DFT results

[r2SCAN] orthorhombic Sc4Pt7Si2 (space group Pbam, No. 55), H in an interstitial position: binding energy E_b of one inserted H atom = -0.16 eV, change in cell volume induced by one extra hydrogen atom = 4.4 Å³, ΔM_tot of the cell on adding one H atom = 0.00 Bohr magnetons
[r2SCAN] tetragonal BeAlF5 (space group P4/n, No. 85): V/N = 9.8 A^3/atom
[r2SCAN, initial state alone] trigonal Ac3FeAl2O9 (space group P-3m1, No. 164), element: O: average oxygen 1s XPS binding energy (initial-state estimate) = 527.06 eV, largest initial-state O 1s core-level shift between any two sites = 0.12 eV
[r2SCAN] rhombohedral ScIn2GaO6 (space group R3, No. 146): net spin moment = 0.00 μB/atom